Compound	Space group	Theory	Remark	Bulk modulus [GPa]
Nb3V2Zn	Cmmm	HSE03	doubtful: it relaxed to a cell whose proportions differ from the given one's by over 8%	165